Crystal; Space group; Method; Result
SrCa2Ga2; C2/m; DFT-r2SCAN; "closest Ga–Ga contact distance 2.68 angstrom; shortest Ca–Ga bond length 3.03 angstrom; shortest Sr–Ga bond length 3.47 angstrom"
K2PbZn2S4 (potassium lead zinc sulfide); C2/m; r2SCAN+rVV10; "shortest Zn–S bond length 2.27 angstrom; shortest Pb–S bond length 2.92 angstrom; shortest K–S bond length 3.24 angstrom"
PdCrSe4 (palladium chromium selenide); Imma; DFT-r2SCAN; "shortest Cr–Se bond length 2.50 angstrom; shortest Pd–Se bond length 2.51 angstrom"
Cs5Ac2F12 (cesium actinium fluoride); C2/m; DFT-r2SCAN; "shortest Ac–F bond length 2.44 angstrom; closest F–F contact distance 2.55 angstrom; shortest Cs–F bond length 2.88 angstrom"
CaCu2Si2 (calcium copper silicide); P4/nmm; DFT-r2SCAN; "shortest Cu–Si bond length 2.38 angstrom; shortest Ca–Si bond length 3.06 angstrom"
Tl2SrUBr8 (thallium strontium uranium bromide); P-1; r2SCAN+U; "shortest U–Br bond length 2.74 angstrom; shortest Sr–Br bond length 2.97 angstrom; shortest Tl–Br bond length 3.11 angstrom"
Sc3Re2Si4 (scandium rhenium silicide); C2/c; DFT-r2SCAN; "shortest Re–Si bond length 2.43 angstrom; closest Si–Si contact distance 2.45 angstrom; shortest Sc–Si bond length 2.58 angstrom"
LiYb2Cl5 (lithium ytterbium chloride); C2/c; DFT-r2SCAN; "shortest Li–Cl bond length 2.48 angstrom; shortest Yb–Cl bond length 2.74 angstrom"
Zr6MoSb2 (zirconium molybdenum antimonide); P-62m; DFT-r2SCAN; "shortest Zr–Mo bond length 2.69 angstrom; shortest Zr–Sb bond length 3.01 angstrom"
Ag2BeSiSe4; I-4; DFT-r2SCAN; "shortest Be–Se bond length 2.24 angstrom; shortest Si–Se bond length 2.29 angstrom; shortest Ag–Se bond length 2.65 angstrom"
C10H7Br5O; P-1; r2SCAN+rVV10; "shortest C–H bond length 1.09 angstrom; shortest C–O bond length 1.36 angstrom; closest C–C contact distance 1.39 angstrom; shortest C–Br bond length 1.88 angstrom"
HgGe2I4; R-3m; r2SCAN+rVV10; "shortest Ge–I bond length 2.99 angstrom; shortest Hg–I bond length 3.84 angstrom"
Ba5AgSi2; I4/mcm; DFT-r2SCAN; "closest Si–Si contact distance 2.46 angstrom; shortest Ba–Si bond length 3.41 angstrom; shortest Ba–Ag bond length 3.72 angstrom"
La3MgPt2AuIn2; Amm2; DFT-r2SCAN; "shortest Mg–Au bond length 2.74 angstrom; shortest Au–In bond length 2.88 angstrom; shortest Mg–Pt bond length 2.94 angstrom; shortest La–Pt bond length 3.12 angstrom"
La2TiS5 (lanthanum titanium sulfide); Pnma; DFT-r2SCAN; "shortest Ti–S bond length 2.43 angstrom; shortest La–S bond length 2.87 angstrom"
Sc5Au4In intermetallic; P4/mmm; DFT-r2SCAN; "shortest Sc–Au bond length 2.91 angstrom; shortest Sc–In bond length 3.11 angstrom"
Pd3Zn2 intermetallic; P4/mmm; DFT-r2SCAN; "shortest Pd–Zn bond length 2.57 angstrom; closest Pd–Pd contact distance 2.79 angstrom"
La2PtAu3Ga4 intermetallic; P-4m2; DFT-r2SCAN; "shortest Au–Ga bond length 2.54 angstrom; shortest Pt–Ga bond length 2.57 angstrom; shortest La–Au bond length 3.38 angstrom"
V3Ni7 intermetallic; C2/m; DFT-r2SCAN; "closest Ni–Ni contact distance 2.45 angstrom; shortest V–Ni bond length 2.47 angstrom"
La2Mg4PdPt; Amm2; DFT-r2SCAN; "shortest Mg–Pt bond length 2.80 angstrom; shortest Mg–Pd bond length 2.81 angstrom; shortest La–Pd bond length 2.95 angstrom; shortest La–Pt bond length 2.99 angstrom"
C9H12N4S2; Fdd2; r2SCAN+rVV10; "shortest C–H bond length 1.08 angstrom; shortest C–N bond length 1.36 angstrom; shortest C–S bond length 1.68 angstrom"
Fe2Pt3Cu intermetallic; P4/mmm; DFT-r2SCAN; "shortest Fe–Pt bond length 2.65 angstrom; shortest Pt–Cu bond length 2.66 angstrom"
FeNi4Ga intermetallic; C2/m; DFT-r2SCAN; "shortest Fe–Ni bond length 2.46 angstrom; closest Ni–Ni contact distance 2.46 angstrom; shortest Ni–Ga bond length 2.48 angstrom"
Mn2In9; P21/c; DFT-r2SCAN; shortest Mn–In bond length 2.80 angstrom
Ba5Mg4Ag4; I4/m; DFT-r2SCAN; "shortest Mg–Ag bond length 2.84 angstrom; shortest Ba–Ag bond length 3.41 angstrom"
Sr2AlSnSe5 (strontium aluminum tin selenide); Cmc2_1; r2SCAN+rVV10; "shortest Al–Se bond length 2.34 angstrom; shortest Sn–Se bond length 2.66 angstrom; shortest Sr–Se bond length 3.10 angstrom"
K2CaTa2O7 (potassium calcium tantalum oxide); I4/mmm; DFT-r2SCAN; "shortest Ta–O bond length 1.86 angstrom; shortest Ca–O bond length 2.70 angstrom; shortest K–O bond length 2.73 angstrom"
Pd4CuAu3 intermetallic; I4/mmm; DFT-r2SCAN; "shortest Pd–Au bond length 2.74 angstrom; shortest Pd–Cu bond length 2.74 angstrom; closest Au–Au contact distance 2.80 angstrom"
Ba2PdGa2 intermetallic; C2/m; DFT-r2SCAN; "shortest Pd–Ga bond length 2.57 angstrom; shortest Ba–Ga bond length 3.34 angstrom; shortest Ba–Pd bond length 3.39 angstrom"
LiGaSeS; Cc; DFT-r2SCAN; "shortest Ga–S bond length 2.29 angstrom; shortest Ga–Se bond length 2.40 angstrom; shortest Li–S bond length 2.43 angstrom"
AuPa(PO4)2; C2/m; DFT-r2SCAN; "shortest P–O bond length 1.50 angstrom; shortest Au–O bond length 2.01 angstrom; shortest Pa–O bond length 2.16 angstrom"
ZrV2Ga4 intermetallic; I4/mmm; DFT-r2SCAN; "closest Ga–Ga contact distance 2.54 angstrom; closest V–V contact distance 2.61 angstrom; shortest Zr–Ga bond length 2.77 angstrom"